Simulation summary

Task: estimate the HSE06 result for Ag₂BaGeS₄ (space group I-42m).
Answer: calculated band gap 1.70 eV
Measurements on it find a band gap of 2.02 eV (tetragonal).

Task: estimate the r²SCAN+rVV10 result for Sn₃In₃Sm₂ (space group Pmmm).
Answer: E_f -0.58 eV per atom

Task: estimate the r²SCAN+rVV10 result for GaHg₂CuSe₄ (space group I-42m).
Answer: magnetic moment 0.00 μB/atom

Task: estimate the the study of a defect in DD-RSH-CAM (with r²SCAN's lattice and size correction) result for Hᵢ in In₂BaO₄ (space group P2₁/c).
Answer: E_f(H_i⁺) at the VBM (DD-RSH-CAM, relative to H₂ gas) -2.82 eV

Q: What does r2SCAN give for Lu₇Y₈CoO₃₂ (space group Cm)?
A: The bulk elastic modulus is 164 GPa.

Task: estimate the r2SCAN result for the (110) facet of trirutile Ta₂FeO₆.
Answer: work function Φ 4.70 eV

Q: What does r²SCAN+rVV10 give for GeC₆P₂H₁₈Cl₄ (space group P2₁/c)?
A: The magnetic moment is 0.00 μB/atom.

Q: What does r2SCAN give for Ir₂Co₁₃ (space group P-1)?
A: The maximum magnetic moment on an individual atom is 2.02 Bohr magnetons, the magnetization is 1.78 T, the abs(P(EF)) is 60 % and the magnetic energy difference ΔE = E_other − EFM (lowest-energy other order) is 55 meV per magnetic atom.

Task: estimate the r2SCAN result for the (130) surface of Er4OsBr4 (space group C2/c).
Answer: surface energy σ 0.19 J/m^2

Q: What does r2SCAN give for the (211) facet of Al₈Fe₄Ho (space group I4/mmm)?
A: The surface energy σ is 1.91 J/m^2.

Q: What does r2SCAN give for a dilute Re solute in Nb₄N₅ (space group I4/m)?
A: The solution energy of Re on the Nb site is 0.60 eV, the solution energy of Re on the Nb site at saturation is 0.71 eV, the volume change per Re atom substituting for Nb is -1.2 Å3 and the Eb(Re_Nb–vacancy) is 0.38 eV.

Task: estimate the r²SCAN+U result for Vac_O× in double perovskite PtCoLa₂O₆.
Answer: total magnetic moment difference (cell with one vacancy minus perfect cell) 0.00 Bohr magnetons

Q: What does r²SCAN+rVV10 give for CaRb₂Br₄ (space group I4/mmm)?
A: The modulus of rigidity (G) is 8 GPa and the modulus of elasticity in tension is 21 GPa.

Q: What does r2SCAN give for Al₂SiO₅ (space group Cmcm)?
A: The E_f is -3.10 eV per atom.
In the lab, Al2SiO5 (sillimanite, Pnma) shows a formation enthalpy of -2587.8 kJ/mol, or -3.3525 eV/atom (298 K).

Task: estimate the r2SCAN result for Ga₃Fe₅Ge₂ (space group Cmcm).
Answer: E_f -0.05 eV per atom

Q: What does r2SCAN give for the (100) facet of RhCuTe₄ (space group P2₁/c)?
A: The surface energy σ is 0.35 J/m^2.

Task: estimate the r²SCAN+rVV10 result for rock-salt InAs (space group Fm-3m).
Answer: E_f -0.16 eV per atom
When InAs (F-43m) is measured, the formation enthalpy is -58.6 kJ/mol (298 K).

Task: estimate the HSE06 result for ilmenite-type VCuO₃ (space group R-3) (wavelength: 480).
Answer: HSE06 refractive index at 480 nm 3.02 and HSE06 birefringence at 480 nm 0.184

Task: estimate the r2SCAN result for the (11-20) facet of ScAgS₂ (space group R3m).
Answer: r2SCAN-calculated energy of nondissociative adsorption of H₂ -0.15 eV

Q: What does r²SCAN+rVV10 give for NiCeB₄ (space group I4/mmm)?
A: The average volume per atom is 10.2 Å3/atom.

Task: estimate the r2SCAN result for IrCa₂K₂O₆ (space group C2/m).
Answer: maximum magnetic moment on an individual atom 1.21 Bohr magnetons, magnetization 0.00 T and magnetic energy difference ΔE = E_other − EFM (lowest-energy other order) -15 meV per magnetic atom

Task: estimate the HSE06 result for fergusonite NbLuO₄ (remark: without LO-TO splitting).
Answer: highest phonon wavenumber at q = 0 (without LO–TO splitting) 832 1/cm

Q: What does HSE06 give for anti-Ruddlesden–Popper Bi₂Ca₄O?
A: The calculated min. direct gap is 1.73 eV and the calculated band gap with SOC is 0.86 eV.

Task: estimate the r2SCAN result for AuNiZr (space group I4mm).
Answer: E_f -0.52 eV per atom